DFT results

When one additional H atom incorporated in an amorphous Ti₄₂Si₈N₅₀ matrix (single-cell value, strongest binding site, Ti neighbor distances 2.06/2.08/2.16/2.27 Å, w/o ZPE) is calculated with r2SCAN (remark: not checked against measurements; a learned potential made the glass), the solution energy E_s per dissolved atom at the energetically preferred site, from H₂ gas is -0.35 eV.

We ran r2SCAN on one additional O atom incorporated in an amorphous Ti₃₅Al₁₅N₅₀ matrix (in one cell, at the most stable site, with nearby atoms Al 1.80, Al 1.89, Al 1.92, Ti 2.23 Å away, without zero-point energy) (remark: not checked against measurements; a learned potential made the glass) and found that its dissolution energy per atom from gaseous triplet O₂ at the most stable site is -5.60 eV.

When one additional O atom incorporated in an amorphous W₄N matrix (mean of the supercells, without zero-point correction) is calculated with PBEsol on rescaled r²SCAN geometries (remark: not checked against measurements; the glass itself settled at a site, which makes this unsure; a most stable site has a host atom moved to another place, and a lower one may have been missed; a learned potential made the glass), the dissolution energy per atom from gaseous triplet O₂ at the most stable site is -2.83 eV.

We ran r2SCAN on one additional H atom incorporated in an amorphous Ir₄₅Ta₅₅ matrix (single-cell value, strongest binding site, Ta neighbor distances 1.90/1.94/1.97/2.29 Å, w/o ZPE) (remark: this method missed its lab check on diffusion barriers; a learned potential made the glass) and found that its solution energy E_s per dissolved atom at the energetically preferred site, from H₂ gas is -0.37 eV.

We ran PBEsol on rescaled r²SCAN geometries on one additional O atom incorporated in an amorphous Ti₃₅Si₂₂N₄₃ matrix (in one cell, at the most stable site, with nearby atoms Si 1.66, Ti 2.04, Ti 2.12, Ti 2.20 Å away, without zero-point energy) (remark: not checked against measurements; a learned potential made the glass) and found that its dissolution energy per atom from gaseous triplet O₂ at the most stable site is -4.06 eV.

We ran r2SCAN on one additional Cl atom incorporated in an amorphous WSi₂ matrix (in one cell, at the most stable site, with nearby atoms W 2.36, W 2.40, Si 2.82 Å away, without zero-point energy) (remark: not checked against measurements; a site's energy may be too low, if the glass itself settled; a most stable site has a host atom moved to another place, and a lower one may have been missed; a learned potential made the glass) and found that its solution energy E_s per dissolved atom at the energetically preferred site, from Cl₂ gas is 0.33 eV.

We ran PBEsol on rescaled r²SCAN geometries on an extra C atom in amorphous Ta4N5 (in one cell, at the most stable site, with nearby atoms Ta 2.10, Ta 2.15, Ta 2.19, Ta 2.22, Ta 2.26 Å away, without zero-point energy) (remark: not checked against measurements; the glass itself settled at a site, which makes this unsure; a learned potential made the glass) and found that its solution energy at the most stable site (per atom, from diamond) is 0.47 eV.

We ran RPBE on rescaled r²SCAN geometries on one additional Cl atom incorporated in an amorphous Ti₃₅Si₂₂N₄₃ matrix (mean of the supercells, without zero-point correction) (remark: not checked against measurements; a most stable site has a host atom moved to another place, and a lower one may have been missed; the glass itself settled at a site, which makes this unsure; a learned potential made the glass) and found that its solution energy E_s per dissolved atom at the energetically preferred site, from Cl₂ gas is -0.92 eV.

When an extra N atom in amorphous Ti37Al27C36 (in one cell, at the most stable site, with nearby atoms Al 1.95, Ti 2.04, Ti 2.07, Ti 2.16, Ti 2.23, Ti 2.50 Å away, without zero-point energy) is calculated with RPBE on rescaled r²SCAN geometries (remark: not checked against measurements; the glass itself settled at a site, which makes this unsure; a learned potential made the glass), the solution energy E_s per dissolved atom at the energetically preferred site, from N₂ gas is -1.81 eV.

When an extra O atom in amorphous Ta36Si14N50 (in one cell, at the most stable site, with nearby atoms Ta 2.10, Ta 2.12, Ta 2.13, N 2.36, Ta 2.42 Å away, without zero-point energy) is calculated with r2SCAN (remark: not checked against measurements; the glass itself settled at a site, which makes this unsure; a cell of the glass isn't fully settled; a learned potential made the glass), the dissolution energy per atom from gaseous triplet O₂ at the most stable site is -4.02 eV.

When one additional O atom incorporated in an amorphous Ru₃₇Ta₃₇N₂₆ matrix (mean of the supercells, without zero-point correction) is calculated with PBEsol on rescaled r²SCAN geometries (remark: not checked against measurements; a learned potential made the glass), the dissolution energy per atom from gaseous triplet O₂ at the most stable site is -3.31 eV.

We ran r2SCAN on one additional O atom incorporated in an amorphous Ta₅₀N₃₂O₁₈ matrix (single-cell value, strongest binding site, Ta neighbor distances 2.00/2.09/2.11/2.17 Å, w/o ZPE) (remark: not checked against measurements; a learned potential made the glass) and found that its dissolution energy per atom from gaseous triplet O₂ at the most stable site is -4.41 eV.

We ran r2SCAN on one additional C atom incorporated in an amorphous Ta₃₆Si₁₄N₅₀ matrix (in one cell, at the most stable site, with nearby atoms Si 1.91, Ta 2.09, Ta 2.25, Ta 2.29, Ta 2.30 Å away, without zero-point energy) (remark: not checked against measurements; the glass itself settled at a site, which makes this unsure; a learned potential made the glass) and found that its solution energy at the most stable site (per atom, from diamond) is 0.16 eV.

When one additional H atom incorporated in an amorphous Cu₅₀Zr₅₀ matrix (single-cell value, strongest binding site, Zr neighbor distances 2.04/2.08/2.11/2.11 Å, w/o ZPE) is calculated with RPBE on rescaled r²SCAN geometries (remark: the same calculation in r2SCAN missed its lab check on diffusion barriers; a learned potential made the glass), the solution energy E_s per dissolved atom at the energetically preferred site, from H₂ gas is -0.77 eV.

We ran r2SCAN on one additional F atom incorporated in an amorphous TaN matrix (mean of the supercells, without zero-point correction) (remark: not checked against measurements; a learned potential made the glass) and found that its solution energy E_s per dissolved atom at the energetically preferred site, from F₂ gas is -4.07 eV.

When one additional F atom incorporated in an amorphous Ru₅₀Ta₅₀ matrix (single-cell value, strongest binding site, Ta neighbor distances 2.09/2.20/2.30/2.42 Å, w/o ZPE) is calculated with r2SCAN (remark: not checked against measurements; a learned potential made the glass), the solution energy E_s per dissolved atom at the energetically preferred site, from F₂ gas is -2.54 eV.